First-principles data

1. MgScPtCu (No. 216), Pd at the Pt position (Pd_Pt), 1 out of 8: PBEsol ΔE_sub 0.63 eV
2. LuCuPbSe3 (No. 63), Hf at the Lu position (Hf_Lu), 1 out of 6: r2SCAN ΔE_sub 2.01 eV
3. Mg3Ga (Pmmn), Hg substituting for Ga, 1 in 8: r2SCAN ΔE_sub -0.33 eV
4. HMnNiO3 (No. 36), Au at the Mn position (Au_Mn), 1 out of 4: r2SCAN+rVV10 ΔE_sub 5.12 eV
5. Sc3Co8Sn (No. 156), Ru at the Co position (Ru_Co) (site 1 of 4), 1 out of 24: MACE-MPA-0 (machine-learned potential) ΔE_sub -0.01 eV
6. Pd3Ni3GeSi5 (No. 99), Fe at the Ni position (Fe_Ni) (site 2 of 3), 1 out of 12: r2SCAN ΔE_sub 0.30 eV
7. perovskite CaSnO3, Ta at the Sn position (Ta_Sn), 1 out of 8: r2SCAN+rVV10 (remark: doubtful: it includes the strain energy of another functional's geometry) ΔE_sub -2.98 eV
8. YRuGa5 (P4/mmm), Co substituting for Ru, 1 in 4: HSE06 ΔE_sub 0.97 eV
9. Hf2Pd3In (No. 164), Mg at the In position (Mg_In), 1 out of 6: HSE06 ΔE_sub 0.17 eV
10. InBi (No. 129), S at the Bi position (S_Bi), 1 out of 16: r2SCAN (remark: doubtful: it relaxed to a cell whose proportions differ from the given one's by over 8%) ΔE_sub -0.83 eV
11. Nb2AlC MAX phase (P63/mmc), S substituting for C, 1 in 8: MACE-MPA-0 (machine-learned potential) ΔE_sub 1.33 eV
12. AgIn4AlTe8 (No. 111), Bi at the Te position (Bi_Te) (next to 1 Ag and 2 In), 1 out of 16: PET-OMat-S (machine-learned potential) ΔE_sub 0.98 eV